Simulation summary

According to LAK with a full core hole on r²SCAN geometries, an O atom (neighbours Ga at 1.80 Å (which has 4 O), Zn at 1.92 Å (4 O), Zn at 1.98 Å (5 O)) in amorphous InGaZnO4 (defect-free, quenched sample 8, 1 eV broadening, energy scale calibrated to ZnO's measured peak) (remark: such values missed their lab check; a learned potential made the glass) has an O K-edge absorption threshold (taken at a cross-section of 0.25 Mb) of 531.86 eV, a centre of gravity of the oxygen K-edge X-ray absorption spectrum over 528–548 eV of 538.80 eV, an O K-edge XANES peak energy (peak 1 of 2) of 534.2 eV and an O K-edge absorption peak energy (2nd of 2 peaks) of 542.0 eV.